Computed values

Task: estimate the r2SCAN+rVV10 result for Cd<sub>3</sub>MgO (Pm-3m, cubic).
Answer: ΔE<sub>f</sub> -0.15 eV atom⁻¹